Calculated properties

WS2, 5 layers, stacking AbA BcB AbA BcB CbC, bottom-up stacking notation, uppercase anions
functional: optB86b-vdW
remark: not checked against measurements; this method probably binds layers somewhat too strongly
interlayer binding energy (per interface): 25.18 meV/Å²

PtS2/Al2Te3 heterobilayer with polar α-In2Se3-type Al2Te3, 2×2 overlayer on a (√3×√3)R30° polar substrate strained to fit, tetrahedral side up, substrate P↑ (toward PtS2)
functional: rev-vdW-DF2
remark: not checked against measurements; rough, as the gap is nearly or fully closed; sensitive to the choice of valence shells
interlayer binding energy: 14.61 meV/Å²
interlayer spacing between the facing atomic planes: 3.470 Å